Calculated properties

Mg3V2O8 (Cmce), neutral O monovacancy (v_O), 16g (0.23, 0.12, 0.5), oxygen-rich growth; r2SCAN; defect formation energy without geometry optimisation 5.84 eV
TiNiSi-type MnCoSi, neutral Mn monovacancy (V_Mn), μ_Mn at the Mn-rich limit; r2SCAN; defect formation energy without geometry optimisation 2.55 eV
19H-SiC (P3m1), neutral C monovacancy (V_C), under C-rich growth conditions, 1a site at x = 0, y = 0, z = 0.93; r2SCAN; defect formation energy without geometry optimisation 5.19 eV; variation of the total magnetic moment 0.0 Bohr magnetons
Y2C electride, neutral C monovacancy (V_C), μ_C at the C-rich limit; r2SCAN+rVV10; defect formation energy without geometry optimisation 2.00 eV; variation of the total magnetic moment -0.1 Bohr magnetons
CuInO(PO4) (Pnma), neutral In monovacancy (V_In), μ_In at the In-rich limit; r2SCAN; defect formation energy without geometry optimisation 9.51 eV